Computed values

| Crystal | Case | Theory | Remark | Desorption energy of the volatile etch product [eV] |
|---|---|---|---|---|
| chlorine-terminated m-HfO2(-111) with a Cl surface density of 9.2 nm⁻² | reaction Hf(Me2amd)2* + 2 Cl* → Hf vacancy + HfCl2(Me2amd)2(g) (Me2amd = N,N'-dimethylacetamidinate) at a top Hf atom (originally bonded to 4 O and 3 Cl), A = 1.31 nm² per surface cell | rev-vdW-DF2//r2SCAN+rVV10 | not checked against measurements; includes the strain of a crowded layer; may include a rearrangement of the surface | 1.66 |
| glassy HfOF2 | reaction Hf(CH3)4* → Hf vacancy + Hf(CH3)4(g) at a top Hf atom (originally bonded to 6 F), A = 1.39 nm² per surface cell | ωB97M-V//r2SCAN+rVV10 | not checked against measurements; one site of one small amorphous model | 2.67 |
| glassy HfF4 | reaction Hf(hfac)* + 3 F* → Hf vacancy + HfF3(hfac)(g) at a top Hf atom (originally bonded to 6 F), A = 1.39 nm² per surface cell | RPBE//r2SCAN+rVV10 | not checked against measurements; one site of one small amorphous model | 0.73 |
| fluorinated α-Al2O3(0001), with 15.3 F per nm² | reaction Al(CH3CN)2* + 3 F* → Al vacancy + AlF3(CH3CN)2(g) at a top Al atom (originally bonded to 3 O and 3 F), 1.37 nm² cell | HSE06-D3(BJ)//r2SCAN+rVV10 | not checked against measurements; a state may be metastable | 2.79 |
| fluorinated anatase TiO2(101) at 10.3 F/nm² | reaction Ti* + 4 F* → Ti vacancy + TiF4(g) at a top Ti atom (originally bonded to 4 O and 2 F), A = 1.16 nm² per surface cell | ωB97M-V//r2SCAN+rVV10 | not checked against measurements | 3.56 |
| clean (-111) facet of m-ZrO2 | reaction Zr(HCOO)4* + 4 H* (on O) → Zr vacancy holding 4 H + Zr(HCOO)4(g) at a top Zr atom (originally bonded to 6 O), A = 1.33 nm² per surface cell | ωB97M-V//r2SCAN+rVV10 | not checked against measurements; a state may be metastable | 6.31 |
| (10-14) CoCl2 | reaction Co(py)2* + 2 Cl* → Co vacancy + CoCl2(py)2(g) (py = pyridine) at a top Co atom (originally bonded to 5 Cl), A = 1.49 nm² per surface cell | HSE06-D3(BJ)//r2SCAN+rVV10 | not checked against measurements | 2.05 |
| 6-coordinate surface site on α-AlF3(01-12) | reaction Al(dmae)2* + F* → Al vacancy + AlF(dmae)2(g) (dmae = 2-dimethylaminoethoxide) at a top Al atom (originally bonded to 6 F), A = 1.92 nm² per surface cell | rev-vdW-DF2//r2SCAN+rVV10 | not checked against measurements; crowded by its periodic images | 4.81 |
| fluorinated wurtzite ZnO(10-10), with 11.9 F per nm² | reaction ZnBr* + F* → Zn vacancy + ZnFBr(g) at a top Zn atom (originally bonded to 4 F and 1 O), 1.34 nm² cell | r2SCAN+rVV10 | not checked against measurements; the surface is metastable, as it has a lower form | 2.69 |
| (10-14) MgCl2 | reaction Mg(py)2* + 2 Cl* → Mg vacancy + MgCl2(py)2(g) (py = pyridine) at a top Mg atom (originally bonded to 5 Cl), A = 1.56 nm² per surface cell | RPBE//r2SCAN+rVV10 | not checked against measurements; a state may be metastable | 0.28 |
| β-ZrF4(100) | reaction Zr(TMEDA)* + 4 F* → Zr vacancy + ZrF4(TMEDA)(g) (TMEDA = tetramethylethylenediamine) at a top Zr atom (originally bonded to 6 F), 1.54 nm² cell | ωB97M-V//r2SCAN+rVV10 | not checked against measurements | 3.61 |
| (100) HfF4 | reaction HfBr4* → Hf vacancy + HfBr4(g) at a top Hf atom (originally bonded to 6 F), A = 1.52 nm² per surface cell | HSE06-D3(BJ)//r2SCAN+rVV10 | not checked against measurements; a state may be metastable | 1.93 |
| fluorinated β-Ga2O3(010), with 11.6 F per nm² | reaction GaBr2* + F* → Ga vacancy + GaFBr2(g) at a top Ga atom (originally bonded to 3 F and 2 O), 1.37 nm² cell | ωB97M-V//r2SCAN+rVV10 | not checked against measurements; a state may be metastable; the surface is metastable, as it has a lower form | 4.40 |
| (100) AgCl | reaction Ag(acac)* → Ag vacancy + Ag(acac)(g) at a top Ag atom (originally bonded to 4 Cl), A = 1.81 nm² per surface cell | HSE06-D3(BJ)//r2SCAN+rVV10 | not checked against measurements; the whole slab distorted, so it may not be the real surface | 2.69 |
| (001) CuCl2 | reaction Cu(NMe3)2* + 2 Cl* → Cu vacancy + CuCl2(NMe3)2(g) at a top Cu atom (originally bonded to 4 Cl), A = 1.67 nm² per surface cell | rev-vdW-DF2//r2SCAN+rVV10 | not checked against measurements; a lower magnetic state may exist; a state may be metastable; its electronic state is in doubt | 1.47 |
| GaF3(01-12) slab at its fivefold-coordinated site | reaction Ga(Me2amd)2* + F* → Ga vacancy + GaF(Me2amd)2(g) (Me2amd = N,N'-dimethylacetamidinate) at a top Ga atom (originally bonded to 5 F), A = 2.01 nm² per surface cell | rev-vdW-DF2//r2SCAN+rVV10 | not checked against measurements; a state may be metastable | 4.01 |
| ScF3(100) slab at its fivefold-coordinated site | reaction Sc* + 3 F* → Sc vacancy + ScF3(g) at a top Sc atom (originally bonded to 5 F), A = 1.62 nm² per surface cell | RPBE//r2SCAN+rVV10 | not checked against measurements; the vacancy's form may be peculiar to r2SCAN+rVV10 | 4.64 |
| Ru(0001) + adatom | reaction Ru(HCOO)3* → Ru(HCOO)3(g) at the added Ru atom (originally bonded to 3 Ru), A = 1.57 nm² per surface cell | RPBE//r2SCAN+rVV10 | not checked against measurements; a state may be metastable; its electronic state is in doubt | 2.01 |
| clean (100) surface of CaO | reaction Ca(Me2amd)2* + 2 H* (on O) → Ca vacancy holding 2 H + Ca(Me2amd)2(g) (Me2amd = N,N'-dimethylacetamidinate) at a top Ca atom (originally bonded to 5 O), A = 1.37 nm² per surface cell | ωB97M-V//r2SCAN+rVV10 | not checked against measurements; a state may be metastable | 3.92 |